{"formula": "hexagonal WSi2", "case": "Si-site Al (Al_Si)", "xc": "DD-RSH-CAM", "trap level Et − Ev (-/0) [eV]": 0.00, "trap depth Ec − Et (-/0) [eV]": 0.26}
{"formula": "Mg2CoH5(2 0 1) surface", "sg": "#129", "case": "top layer 2 H (out of CoH4), then a half layer of Mg2H2, CoH2 (out of CoH4) and 2 Mg", "xc": "DFT (r2SCAN)", "surface energy [J m-2]": 0.8}
{"formula": "Hf5Si4(1 1 0) surface", "sg": "#92", "case": "top layer a half layer of Hf, then 2 Si", "xc": "DFT (r2SCAN)", "WF [eV]": 3.5}
{"formula": "GaAs", "case": "Si–Mg defect pair (Si_Ga–Mg_Ga)", "xc": "DFT (r2SCAN)", "binding energy Eb for (Mg_Ga–Si_Ga)^{0} from Mg_Ga^{-} + Si_Ga^{+} (isolated defects minus complex) [eV]": 0.31}
{"formula": "Pr3Ag4Sn4(0 0 1) surface", "sg": "#71", "case": "top layer Pr, then 2 Ag", "xc": "DFT (r2SCAN)", "WF [eV]": 2.8}
{"formula": "BaF4(0 1 1) surface", "sg": "#11", "case": "top layer a half layer of F, then a half layer of F and F, from the bulk band edges", "xc": "DFT (r2SCAN)", "ionization energy [eV]": 8.9}
{"formula": "C12H10Cu3N36O2", "sg": "#2", "xc": "r2SCAN+rVV10", "net moment μ_net of the free-standing layer [μB per formula unit]": 1, "monolayer thickness between outermost atomic centers [Å]": 8.99, "stacking period per layer in the parent crystal [Å]": 7.35, "min. interlayer contact length [Å]": 1.67}
{"formula": "BaPdF4", "sg": "I4/mcm", "case": "(100) surface, ending in 2 F over BaPd, from the bulk band edges", "xc": "hybrid DFT (HSE06)", "ionization energy [eV]": 7.3}
{"formula": "InSbS", "sg": "Cm", "case": "(010) surface, ending in InSbS over InSbS, from the bulk band edges", "xc": "hybrid DFT (HSE06)", "electron affinity [eV]": 3.9}
{"formula": "MgO", "case": "interstitial In diffusion, +1 charge state", "xc": "hybrid DFT (HSE06)", "3D migration barrier [eV]": 1.16}
{"formula": "β-Si3N4", "case": "diffusion of the P_N-v_N complex, +1 charge state", "xc": "DFT (r2SCAN)", "remark": "At the highest saddle the closed shell isn't the lowest electronic state", "E_mig along [0 0 1] [eV]": 4.92, "maximum E_saddle among steps that move the dopant [eV]": 2.96, "Em (3D, upper bound) [eV]": 5.11}
{"formula": "MgNi4O8(01-12) surface", "sg": "#166", "case": "top layer O, then Ni2O2, from the bulk band edges", "xc": "hybrid DFT (HSE06)", "ionization energy [eV]": 7.8}
{"formula": "La2CuGaSe5", "sg": "#36", "case": "Ga on the La site (Ga_La), 4a site (0, 0.12, 0), most favorable growth conditions for the defect", "xc": "r2SCAN+rVV10 with HSE06 band edges", "remark": "further charges may be stable", "defect formation energy ΔHD,q (q = 0, EF = EV) [eV]": 1.36, "defect formation energy ΔHD,q (q = -1, EF = EV) [eV]": 2.43, "defect formation energy ΔHD,q (q = -2, EF = EV) [eV]": 3.74}
{"formula": "anti-Ruddlesden-Popper Sr4P2O(1 0 1) surface", "case": "top layer Sr, then P, from the bulk band edges", "xc": "r2SCAN+rVV10", "electron affinity [eV]": 1.1}
{"formula": "Ca3MoO6(11-20) surface", "sg": "#148", "case": "top layer CaO (out of CaO2), then 2 O, Ca, 2 O, 2 Mo, 2 O, Ca, 2 O, CaO2 and 2 Ca, from the bulk band edges", "xc": "DFT (r2SCAN)", "ionization energy [eV]": 5.8}
{"formula": "CuAlGeS4", "sg": "#82", "case": "Al on the Cu site (Al_Cu)", "xc": "hybrid DFT (HSE06)", "remark": "further charges may be stable", "trap level Et − Ev (0/2+) [eV]": 1.89, "trap depth Ec − Et (0/2+) [eV]": 1.08, "trap level Et − Ev (-/0) [eV]": 2.42, "trap depth Ec − Et (-/0) [eV]": 0.55, "trap level Et − Ev (2-/-) [eV]": 2.76, "trap depth Ec − Et (2-/-) [eV]": 0.21}
{"formula": "Y6Si2TeSe3(0 0 1) surface", "sg": "#12", "case": "top layer Y, then Se", "xc": "r2SCAN+rVV10", "WF [eV]": 3.1}
{"formula": "Ca2MnCrO6", "sg": "#2", "case": "neutral missing Cr atom (v_Cr), Wyckoff position 1h (0.5, 0.5, 0.5), in the Cr-rich limit", "xc": "r2SCAN+U", "total magnetic moment change ΔM [Bohr magnetons]": -6}
{"formula": "Ag2SiO3", "sg": "#19", "case": "O-site Cl (Cl_O), 4a site at x = 0.1, y = 0.94, z = 0.96, in equilibrium with the competing phases the host would decompose into", "xc": "r2SCAN with HSE06 band edges", "defect formation energy E^f for a mid-gap Fermi level [eV]": 2.48}
{"formula": "BeGeAsP(0 1 1) surface", "sg": "#24", "case": "top layer a half layer of As, then Ge", "xc": "DFT (r2SCAN)", "surface energy [J m-2]": 1.2}
{"formula": "BaMo4O8(PO4)2", "sg": "I-42m", "case": "C on O's site, site 8i at 0.13 0.13 0.59", "xc": "r2SCAN with HSE06 band edges", "remark": "further charges may be stable", "trap level Et − Ev (-/0) [eV]": 2.26, "trap depth Ec − Et (-/0) [eV]": 0.96, "trap level Et − Ev (2-/-) [eV]": 3.07, "trap depth Ec − Et (2-/-) [eV]": 0.14}
{"formula": "wollastonite-type CaGeO3", "case": "excess electron self-trapped as a small polaron", "xc": "DFT (r2SCAN)", "polaron binding energy [eV]": 0.41, "depth of the level below the bottom of the conduction band [eV]": 2.77, "energy cost of the lattice distortion [eV]": 2.36}
{"formula": "Ca3HfZr2N6(1 1 -2) surface", "sg": "#12", "case": "top layer 3 N, then Ca3HfZr2, from the bulk band edges", "xc": "hybrid DFT (HSE06)", "ionization energy [eV]": 3.8}
{"formula": "zinc-blende ZnSe", "sg": "F-43m", "case": "vacancy of Zn next to a vacancy of Zn", "xc": "hybrid DFT (HSE06)", "remark": "v_Zn–v_Zn can rearrange into a lower defect", "trap level Et − Ev (3-/2-) [eV]": 1.54, "trap depth Ec − Et (3-/2-) [eV]": 0.87, "trap level Et − Ev (4-/3-) [eV]": 2.25, "trap depth Ec − Et (4-/3-) [eV]": 0.16}